First-principles data

When FeRuRhGe (F-43m) is calculated with DFT (r2SCAN), the Re εr at 633 nm wavelength is 14 and the absorptive part ε2 of the complex permittivity for 633 nm light is 28.
When Ga2InRh (Cmcm) is calculated with DFT (r2SCAN), the Re εr at 633 nm wavelength is 0.07 and the absorptive part ε2 of the complex permittivity for 633 nm light is 22.